Calculated properties

DFT-r2SCAN predicts that strontium nitride fluoride (R-3m) has a rms displacement along one axis at 298 K (Sr) of 0.087 Å, a rms displacement along one axis at 298 K (N) of 0.093 Å and a rms displacement along one axis at 298 K (F) of 0.134 Å.
PBEsol + SOC predicts that Ba1 O1 Sb2 Sc2 (P4/mmm) has a plasma energy (a) of 1.7 eV and a plasma energy (c) of 2.9 eV.
r2SCAN+U and HSE06 gives Magnéli phase V6O11 a highest polar longitudinal frequency of 827 cm-1.
DFT-r2SCAN gives Ag1 F7 In2 (R-3m) an electronic permittivity of 2.66, an ionic permittivity of 6.62, a refractive index of 1.63, a birefringence of 0.000, a reflectance below the gap of 0.058 and an electronic polarisability of 11.3 Å³ per formula unit.
DFT-HSE06 predicts that Mo1 Te6 W2 (P3m1) has an electronic permittivity of 13.2, a refractive index of 3.64, a birefringence of 1.522, a reflectance below the gap of 0.324 and an electronic polarisability of 45.8 Å³ per formula unit.
DFT-r2SCAN predicts that β-stannous fluoride (P2_12_12_1) has a largest Pockels coefficient of 1.00 pm/V, a largest n3r of 5.90 pm/V and a largest n3r over the permittivity along the field of 0.50 pm/V.
DFT-r2SCAN predicts that N1 Zn3 Zr3 (Fd-3m) has a mean linear thermal expansion at 300 K of 10.4 ppm/K, a mean linear thermal expansion from 300 to 1000 K of 11.4 ppm/K, a fully quasi harmonic thermal expansion at 300 K of 11.0 ppm/K, an electrons part of thermal expansion of 0.3 ppm/K, a mean Gruneisen parameter at 300 K of 1.74 and a thermal pressure at 300 K of 4.2 MPa/K.
DFT-r2SCAN predicts that orthorhombic lanthanum gallate (Pnma) has a rms displacement along one axis at 298 K (La) of 0.070 Å, a rms displacement along one axis at 298 K (Ga) of 0.058 Å and a rms displacement along one axis at 298 K (O) of 0.082 Å.
DFT-r2SCAN gives O12 Sc4 Ti3 (P1) a largest longitudinal e of 2.77 C/m², a largest longitudinal d of 15.5 pC/N, a largest shear d of 18.5 pC/N, a size of hydrostatic d of 8.8 pC/N, a largest longitudinal g of 51.0 mV m/N and a largest thickness coupling k2 of 10.7 %.
r2SCAN+rVV10 gives InGa2As3 (Cc) a formation energy of -0.4 eV per atom.
DFT-r2SCAN predicts that D024 HfPt3 (P63/mmc) has a highest mode slope of 1.9 cm-1/GPa, a highest mode Gruneisen parameter of 2.55, a least Gruneisen parameter of modes from 50 cm-1 of 1.8 and a bulk modulus of 250 GPa.
DFT-r2SCAN predicts that defect chalcopyrite cobalt thiogallate has a mean on site force constant (Co) of 146 N/m, a mean on site force constant (Ga) of 181 N/m and a mean on site force constant (S) of 155 N/m.
DFT-r2SCAN predicts that B6 Ba1 F2 O24 Si3 Y6 (P3m1) (temperature: 600 K) has a cubic forces at classical thermal displacements percent of harmonic of 17, a four phonon percent of heat carrying phonons scattering of 10 and a tunnelling percent of conductivity of 33.
r2SCAN+U+rVV10 predicts that NiSO4 (P21/m) has a rms displacement at 298 K (Ni, a) of 0.075 Å, a rms displacement at 298 K (Ni, b) of 0.080 Å, a rms displacement at 298 K (Ni, c) of 0.112 Å, a rms displacement at 298 K (S, a) of 0.064 Å, a rms displacement at 298 K (S, b) of 0.078 Å and a rms displacement at 298 K (S, c) of 0.096 Å.
HSE06 + SOC predicts that conduction electrons in C3H4KN7O (P2_1) (remark: The electrons are so heavy that they may hop rather than move in bands, which the calculation assumes) has a Seebeck coefficient at 600 K (doping 1e+18 per cm³) of -759 μV/K, a Seebeck coefficient at 600 K (doping 1e+19 per cm³) of -561 μV/K, a Seebeck coefficient at 600 K (doping 1e+20 per cm³) of -364 μV/K and a Seebeck coefficient at 600 K (doping 1e+21 per cm³) of -173 μV/K.
DFT-r2SCAN predicts that Bi1 Ru1 Se1 (P2_1/c) (temperature: 300 K) has a cubic forces at classical thermal displacements percent of harmonic of 13, a four phonon percent of heat carrying phonons scattering of 2 and a tunnelling percent of conductivity of 1.